Calculated properties

Crystal	Symmetry	Theory	Reflectance (λ = 450 nm) [%]	Reflectance (λ = 550 nm) [%]	Reflectance (λ = 633 nm) [%]	Reflectance (λ = 650 nm) [%]
BNPdSr	P4/nmm	r²SCAN	31	33	34	34